rhombohedral Cd2TeS (01-18) [R3m]
functional: r²SCAN+rVV10
surface energy γ: 0.39 J/m2

Ba2PtAu2 [Amm2], (001) surface
functional: r2SCAN
surface energy γ: 0.33 J/m2

CoSi2 [P4/mmm], (001) surface
functional: r2SCAN
surface energy γ: 1.92 J/m2

tetragonal BaSnSb2 (111) [I4/mcm]
functional: r²SCAN+rVV10
surface energy γ: 0.61 J/m2

monoclinic VO(AsO4) [Cc], (111)-oriented surface
functional: r2SCAN
surface energy γ: 0.62 J/m2

Sn3GeO8 [Cmmm], (100) surface
functional: r2SCAN
surface energy γ: 1.25 J/m2

triclinic Ta35WN18 (110) [P1]
functional: r2SCAN
surface energy γ: 3.03 J/m2

tetragonal Mn9Cu2Al5 (001) [P4/mmm]
functional: r2SCAN
surface energy γ: 1.82 J/m2